Computed values

PBEsol predicts that the MoB-type tungsten monoboride (100) surface (4.7 Å thick layer) has a DOS near EF (about ±0.2 eV) of 0.567 states/eV per atom. HSE06 predicts that the tetragonal Pd₅Sc₄Y (110) surface in #123 (9.4 Å thick layer) (remark: doubtful: it includes the strain energy of another functional's geometry) has a γ_surf of 1.17 J/m². PBEsol predicts that the tetragonal ordered PbSnS₀.₅Se₁.₅ (110) surface in #99 (9.0 Å thick layer) has an IP of 4.24 eV. r2SCAN predicts that Au6AgSn in P-6m2 has an a-axis lattice constant of 5.872 Å and a unit cell dimension c of 4.857 Å. HSE06 gives the (010) surface of La6GeTe3S2 in C2/m (12.9 Å film) a DOS near EF (about ±0.2 eV) of 0.446 states/eV per atom. rVV10 predicts that an ultrathin sheet of rhombohedral InNbO₃ in #148 (layer count 2) has a calculated Eg of 1.16 eV. MACE-MPA-0 (machine-learned potential) predicts that Hf2Cu2Ga in P4/mbm has a formation enthalpy of -0.27 eV/atom. HISS gives tetragonal Hg₂In₃Li₃Se₈ in #81 an atomic volume of 26.6 Å^3/atom. HSE12 gives a (100)-oriented surface of monoclinic SrSeO₃ (strontium selenite) in #11 (12.6 Å thick layer) a calculated Eg of 5.58 eV. HSE03 predicts that the cubic AgBiIn (110) surface in #216 (4.8 Å thick layer) (remark: doubtful) has an E_vac − EF of 4.19 eV. PBEsol predicts that the tetragonal InPu₂Rh₂ (100) surface in #127 (3.7 Å thick layer) has a calculated Eg of 0.00 eV. PBEsol gives the D019 Co₃Ti (0001) surface in #194 (8.2 Å thick layer) an average nearest-neighbor distance ⟨dNN⟩ of 2.449 Å, a z_max − z_min of the slab's atomic positions of 6.054 Å and a shortest interatomic distance of 2.439 Å. HSE06 gives an Ir_{Hf} center in tetragonal Co₂HfSi₂ in #139 (1 of 5 replaced) a DOS near EF (about ±0.4 eV) of 0.321 states/eV per atom. r2SCAN predicts that a neutral Se_{Sn} center in a sheet of Se₆Sn₂Te (pure-element reservoirs, 27-atom supercell) has a formation energy of 2.06 eV. HSEsol predicts that a Pt_{In} center in cubic InPd₃ in #221 (with 25% platinum) has a DOS near EF (about ±0.4 eV) of 0.603 states/eV per atom. HSE06 predicts that the tetragonal GeTe₄Y₅ (001) surface in #87 (9.0 Å thick layer) has a DOS near EF (about ±0.2 eV) of 0.384 states/eV per atom.